First-principles data

[r²SCAN] lanthanum cobaltate (LaCoO3) in R-3c: cohesive energy of the solid = 5.96 eV/atom
[r²SCAN] Ba13O in R-3: cohesive energy of the solid = 2.41 eV/atom